Computed values

crystal & theory & result \\
\hline
a Σ17(530) grain boundary in Mo & PET-MAD (a learned potential) & grain boundary formation energy 1.781 J/m^2; grain boundary excess volume 0.168 Å \\
clean Σ5(310) Cu GB & HSE06 (VASP, on a learned potential's structure, coarse mesh) & grain boundary formation energy 0.785 J/m^2 \\
intergranular boundary parallel to (11-21) in Ru & r²SCAN & grain boundary formation energy 1.019 J/m^2; grain boundary excess volume 0.0537 Å; area-specific resistance 0.409 fΩ m² \\